Calculated properties

Calculations on Ga<sub>4</sub>Al<sub>2</sub>AsSb<sub>5</sub> (C2) (+0.5% biaxial strain in the (001) plane) with r2SCAN yield a m<sub>h</sub>* (harmonic average over directions) of 0.112 m_0, an E<sub>strained</sub> − E<sub>unstrained</sub> of 0.443 meV per atom and a ⟨σ<sub>∥</sub>⟩ (tension positive) of 0.547 GPa.

Calculations on CH<sub>7</sub>N<sub>7</sub>O<sub>4</sub> (Pc) (at 2 GPa) with r²SCAN+D3(BJ) (remark: doubtful) yield a m<sub>h</sub>* (harmonic average over directions) of 4.228 m_0.

Calculations on C<sub>6</sub>H<sub>7</sub>NO<sub>3</sub> (P2<sub>1</sub>/m) (at 1.5 GPa) with HSE03 (remark: doubtful) yield a m<sub>h</sub>* (harmonic average over directions) of 2.090 m_0.

With PBEsol, we obtain for Cu<sub>6</sub>V<sub>2</sub>S<sub>4</sub>TeSe<sub>3</sub> (Cm) a m<sub>h</sub>* (harmonic average over directions) of 0.523 m_0.

Calculations on Ga<sub>2</sub>S<sub>3</sub> (gallium(III) sulfide) (Cm) with PBEsol (remark: doubtful) yield a m<sub>h</sub>* (harmonic average over directions) of 1.041 m_0.

With r2SCAN, we obtain for the scandium silver selenide ScAgSe<sub>2</sub> (P-3m1) (+1.5% biaxial strain in the (10-10) plane) a m<sub>h</sub>* (harmonic average over directions) of 0.301 m_0, an E<sub>strained</sub> − E<sub>unstrained</sub> of 3.202 meV per atom and a ⟨σ<sub>∥</sub>⟩ (tension positive) of 1.572 GPa.

Calculations on C<sub>19</sub>H<sub>14</sub>F<sub>6</sub>N<sub>2</sub> (P-1) (at 0.5 GPa) with MGGAC (remark: doubtful) yield a m<sub>h</sub>* (harmonic average over directions) of 4.897 m_0.

With r2SCAN, we obtain for Ba2TlNbO6 (R-3) (-0.8% uniaxial strain along [0001]) (remark: doubtful) a m<sub>h</sub>* (harmonic average over directions) of 0.744 m_0.

Calculations on a nanosheet of C<sub>3</sub>NH<sub>5</sub>Br with rev-vdW-DF2 (remark: doubtful) yield a m<sub>h</sub>* (harmonic average over directions) of 3.207 m_0.

With HSE06, we obtain for the strontium titanium lead oxide SrTiPb<sub>2</sub>O<sub>6</sub> (F-43m) (remark: doubtful) a m<sub>h</sub>* (harmonic average over directions) of 1.315 m_0.

With SCAN, we obtain for the cesium thallium selenide CsTlSe (P4/nmm) (remark: doubtful) a m<sub>h</sub>* (harmonic average over directions) of 1.461 m_0.

Calculations on C<sub>14</sub>H<sub>12</sub>F<sub>12</sub>I<sub>2</sub>N<sub>2</sub> (P-1) (at 6 GPa) with r2SCAN (remark: doubtful) yield a m<sub>h</sub>* (harmonic average over directions) of 3.030 m_0.

With AK13, we obtain for C18H24N2O4 (P-1) (at 1 GPa) a m<sub>h</sub>* (harmonic average over directions) of 2.160 m_0.

Calculations on ScGaAl2N4 (Cm) with r2SCAN (remark: doubtful) yield a m<sub>h</sub>* (harmonic average over directions) of 1.966 m_0.

Calculations on N (nitrogen) (C2/m) with HSE06+D3 (remark: doubtful) yield a m<sub>h</sub>* (harmonic average over directions) of 5.906 m_0.

With r2SCAN, we obtain for the silver lanthanum gallium oxide Ag<sub>3</sub>LaGa<sub>2</sub>O<sub>6</sub> (C2/m) (-1% uniaxial strain along [100]) (remark: doubtful) a m<sub>h</sub>* (harmonic average over directions) of 1.579 m_0.

Calculations on Ga3AlSe3S (P3m1) with LDA yield a m<sub>h</sub>* (harmonic average over directions) of 0.493 m_0.

Calculations on Ag<sub>3</sub>AsSe<sub>3</sub> (R3c) (+1.5% biaxial strain in the (0001) plane, other dimensions held) with mBJ yield a m<sub>h</sub>* (harmonic average over directions) of 0.492 m_0.

Calculations on C<sub>38</sub>H<sub>22</sub> (P2<sub>1</sub>/c) (at 2 GPa) with PBEsol+D3 yield a m<sub>h</sub>* (harmonic average over directions) of 2.459 m_0.

With WC, we obtain for Au<sub>2</sub>MgSiS<sub>3</sub>Se (Cm) a m<sub>h</sub>* (harmonic average over directions) of 0.458 m_0.

Calculations on RbIBr<sub>2</sub> (rubidium dibromoiodide) (R-3m) with HSE06 (remark: doubtful) yield a m<sub>h</sub>* (harmonic average over directions) of 2.112 m_0.

With LMBJ, we obtain for Nb<sub>2</sub>O<sub>5</sub> (niobium pentoxide) (C2/m) (+3.38% shear strain between [100] and [010]) a m<sub>h</sub>* (harmonic average over directions) of 1.557 m_0.

Calculations on MgSnN2 (Cm) with TASK (remark: doubtful) yield a m<sub>h</sub>* (harmonic average over directions) of 1.555 m_0.

Calculations on C<sub>2</sub>H<sub>6</sub>Br<sub>5</sub>SeTa (Cmc2<sub>1</sub>) (+0.8% biaxial strain in the (100) plane) with r²SCAN+D3(BJ) yield a m<sub>h</sub>* (harmonic average over directions) of 2.691 m_0, an E<sub>strained</sub> − E<sub>unstrained</sub> of 0.136 meV per atom and a ⟨σ<sub>∥</sub>⟩ (tension positive) of 0.170 GPa.